When orthorhombic Sr$_{2}$Bi$_{2}$O$_{7}$ [#74] (+0.5% biaxial strain in the (010) plane) is calculated with MACE-MPA-0 (machine-learned potential), the strain energy is 0.402 meV per atom and the avg. in-plane stress (+ = tension) is 0.809 GPa.

When wolframite-type InVO$_{4}$ [#13] (+1.5% biaxial strain in the (100) plane, other dimensions held) is calculated with PET-OMat-S (machine-learned potential), the strain energy is 5.551 meV per atom and the avg. in-plane stress (+ = tension) is 4.982 GPa.

When tetragonal Pt$_{2}$Cu$_{5}$Ni [#139] (+1% biaxial strain in the (100) plane) is calculated with HSEsol, the strain energy is 2.259 meV per atom and the avg. in-plane stress (+ = tension) is 2.946 GPa.

When scheelite-type ZrGeO$_{4}$ (-1.5% biaxial strain in the (001) plane) is calculated with rigid-ion Morse (force field), the strain energy is 9.320 meV per atom and the avg. in-plane stress (+ = tension) is -9.692 GPa.

We ran rVV10 on Hf3Pt2SSe9 [P3m1] (-0.5% uniaxial strain along [1-100]) and found that its strain energy is 0.207 meV per atom and its σ$_{uniaxial}$ (tensile > 0) is -0.548 GPa.

We ran DFT-r2SCAN on hexagonal-diamond Ge (-2% uniaxial strain along [1-100]) and found that its strain energy is 4.204 meV per atom and its σ$_{uniaxial}$ (tensile > 0) is -2.965 GPa.

When cubic RbGaH$_{4}$ [#216] (-0.5% biaxial strain in the (111) plane) is calculated with DFT (LDA), the strain energy is 0.061 meV per atom and the avg. in-plane stress (+ = tension) is -0.133 GPa.

When 15R-ZnS [#160] (-4.5% uniaxial strain along [1-100], other dimensions held) is calculated with DFT-r2SCAN, the strain energy is 16.57 meV per atom and the σ$_{uniaxial}$ (tensile > 0) is -6.149 GPa.

We ran MACE-MPA-0 (machine-learned potential) on orthorhombic PdSe$_{2}$F [#20] (+3% uniaxial strain along [100]) and found that its strain energy is 1.255 meV per atom and its σ$_{uniaxial}$ (tensile > 0) is 0.642 GPa.

When rhombohedral Y$_{2}$CS [#160] (-2.25% biaxial strain in the (11-20) plane, other dimensions held) is calculated with DFT-r2SCAN, the strain energy is 17.43 meV per atom and the avg. in-plane stress (+ = tension) is -6.713 GPa.

When tetragonal RuSn$_{2}$ [#140] (+2% biaxial strain in the (110) plane) is calculated with PET-OMAD-S (machine-learned potential), the strain energy is 9.866 meV per atom and the avg. in-plane stress (+ = tension) is 3.986 GPa.

When wurtzite BP (-1% biaxial strain in the (0001) plane) is calculated with DFT (LDA), the strain energy is 3.743 meV per atom and the avg. in-plane stress (+ = tension) is -5.117 GPa.

We ran r2SCAN+SOC on tetragonal BaMg$_{2}$Cu$_{2}$ [#139] (-1.5% uniaxial strain along [001]) (remark: doubtful) and found that its strain energy is 0.636 meV per atom.

When rhombohedral ordered Sn$_{0.25}$Ge$_{0.75}$ [#160] (+1% biaxial strain in the (0001) plane, other dimensions held) is calculated with GFN1-xTB (tight binding), the strain energy is 2.360 meV per atom and the avg. in-plane stress (+ = tension) is 1.407 GPa.

When MgAlIn2 [I-4m2] (-3% biaxial strain in the (001) plane) is calculated with DFT-PBEsol (remark: doubtful), the strain energy is 6.382 meV per atom.

We ran rVV10 on trigonal HfPt$_{3}$S$_{8}$ [#164] (-3% biaxial strain in the (0001) plane) and found that its strain energy is 22.30 meV per atom and its avg. in-plane stress (+ = tension) is -5.978 GPa.